We ran vdW-DF-cx on Ba<sub>2</sub>O<sub>8</sub>V<sub>2</sub>Zn (space group P2<sub>1</sub>/c) and found that its E<sub>f</sub> is -2.71 eV per atom.